At the r²SCAN level, the (001) surface of Co4AsP3 [P21/m] (remark: on (001), nearest to Co) shows a ΔE‡_diss from H$_{2}$(g) (r²SCAN) of 0.15 eV.
According to r²SCAN, the Mg$_{4}$Pd$_{5}$Sb$_{4}$(110) surface [P$\bar{4}$3m] (remark: on the MgPdSb side of (110), nearest to Pd) has a ΔE‡_diss from H$_{2}$(g) (r²SCAN) of 0.11 eV, a r²SCAN barrier height ΔE‡ for dissociating adsorbed H$_{2}$ of 0.17 eV, an E$_{TS}$(H$_{2}$ dissociation, r²SCAN) of 0.11 eV and a H$_{2}$ dissociated-state energy with the fragments next to each other (r2SCAN meta-GGA) of -0.08 eV.
At the r²SCAN level, the GeSiTi(113) surface [Fdd2] (remark: on the second side of (113), with the saddle 0.03 eV below the gas) shows a ΔE‡_diss from H$_{2}$(g) (r²SCAN) of 0 eV.
According to r²SCAN, the LaSb$_{3}$Se$_{6}$(10$\bar{1}$) surface [P2$_{1}$/m] (remark: on (10−1), next to Sb and Se) has a ΔE‡_diss from H$_{2}$(g) (r²SCAN) of 1.09 eV, a H$_{2}$ dissociated-state energy with the fragments next to each other (r2SCAN meta-GGA) of 0.89 eV and an E$_{TS}$(H$_{2}$ dissociation, r²SCAN) of 1.09 eV.
According to r²SCAN, the Cr$_{2}$O$_{3}$(01$\bar{1}$2) surface [R$\bar{3}$c] (remark: on (01−12), nearest to Cr and O) has a ΔE‡_diss from H$_{2}$(g) (r²SCAN) of 0.25 eV, a r²SCAN barrier height ΔE‡ for dissociating adsorbed H$_{2}$ of 0.53 eV, an E$_{TS}$(H$_{2}$ dissociation, r²SCAN) of 0.25 eV and a H$_{2}$ dissociated-state energy with the fragments next to each other (r2SCAN meta-GGA) of -0.20 eV.
According to r²SCAN, the AsPd$_{3}$(110) surface [I$\bar{4}$] (remark: on (110), next to Pd) has a ΔE‡_diss from H$_{2}$(g) (r²SCAN) of 0.02 eV, a r²SCAN barrier height ΔE‡ for dissociating adsorbed H$_{2}$ of 0.23 eV, an E$_{TS}$(H$_{2}$ dissociation, r²SCAN) of 0.02 eV and a H$_{2}$ dissociated-state energy with the fragments next to each other (r2SCAN meta-GGA) of -0.39 eV.
At the r²SCAN level, the (001) surface of KC5 [Pmmm] (remark: on the second side of (001), next to C and K) shows a ΔE‡_diss from H$_{2}$(g) (r²SCAN) of 0.68 eV, an E$_{TS}$(H$_{2}$ dissociation, r²SCAN) of 0.68 eV and a H$_{2}$ dissociated-state energy with the fragments next to each other (r2SCAN meta-GGA) of 0.23 eV.
At the r²SCAN level, the Co$_{3}$CuGa$_{4}$(110) surface [Im$\bar{3}$m] (remark: on the CoGa side of (110), nearest to Co) shows a ΔE‡_diss from H$_{2}$(g) (r²SCAN) of 0.05 eV.
According to r²SCAN, the CuInS$_{2}$(010) surface [Pna2$_{1}$] (remark: on (010), next to In and S) has a ΔE‡_diss from H$_{2}$(g) (r²SCAN) of 0.86 eV, a r²SCAN barrier height ΔE‡ for dissociating adsorbed H$_{2}$ of 0.92 eV, an E$_{TS}$(H$_{2}$ dissociation, r²SCAN) of 0.86 eV and a H$_{2}$ dissociated-state energy with the fragments next to each other (r2SCAN meta-GGA) of -0.01 eV.
According to r²SCAN, the Ga$_{18}$TaTi$_{6}$Zn$_{3}$(0001) surface [R$\bar{3}$] (remark: on (0001), with the saddle 0.17 eV below the gas) has a ΔE‡_diss from H$_{2}$(g) (r²SCAN) of 0 eV.
At the r²SCAN level, the (100) surface of NiSiTe [P213] (remark: on (100), next to Ni) shows a ΔE‡_diss from H$_{2}$(g) (r²SCAN) of 0.36 eV and an E$_{TS}$(H$_{2}$ dissociation, r²SCAN) of 0.36 eV.
At the r²SCAN level, the Hf$_{5}$Hg$_{3}$N$_{3}$(0001) surface [P6$_{3}$mc] (remark: on the first side of (0001), next to Hg) shows a ΔE‡_diss from H$_{2}$(g) (r²SCAN) of 1.18 eV, a H$_{2}$ dissociated-state energy with the fragments next to each other (r2SCAN meta-GGA) of 0.53 eV and an E$_{TS}$(H$_{2}$ dissociation, r²SCAN) of 1.18 eV.